{"compound": "Ba3 Be2 Ca1 N4", "space_group": "Amm2, no. 38", "method": "r2SCAN", "remark": "doubtful: the cell and its end members may not have kept one structure", "mixing enthalpy with respect to I4/mmm Ba₂BeN₂ and I4/mmm Ca₂BeN₂ [meV atom⁻¹]": 68.98}
{"compound": "BaCaBeN2", "space_group": "Cmcm", "method": "LAK", "remark": "doubtful: the cell and its end members may not have kept one structure", "mixing enthalpy with respect to I4/mmm Ba₂BeN₂ and I4/mmm Ca₂BeN₂ [meV atom⁻¹]": 97.48}